Calculated properties

When a rhombohedral TlBiS$_2$(01-12)/hexagonal ZnS(10-10) junction is calculated with r2SCAN+rVV10, the work of separation W$_{sep}$ is 0.59 J/m^2, the shortest distance across the interface is 2.29 angstrom and the interface dipole Δ is -0.46 eV.

We ran r2SCAN+rVV10 on ZrSi$_2$(111) with an Ag(111) overlayer and found that its work of separation W$_{sep}$ is 1.82 J/m^2, its W$_{adh}$ (upper limit 2 × metal surface energy) is 1.82 J/m^2, its contact angle is 62 deg and its interfacial spacing d is 1.90 angstrom.

When a trigonal V$_6$C$_5$(0001)/rhombohedral MnTiO$_3$(0001) junction is calculated with r2SCAN+rVV10 (remark: this method failed a lab check: work of separation), the work of separation W$_{sep}$ is 1.24 J/m^2.

We ran r2SCAN+rVV10 with HSE06 band edges on CaFe2O4-type SrY$_2$O$_4$(001) on SiO$_2$(100) (P4$_1$2$_1$2) and found that its VBO (SrY$_2$O$_4$ − SiO$_2$) is 1.12 eV and its CBO (SrY$_2$O$_4$ − SiO$_2$) is -1.13 eV.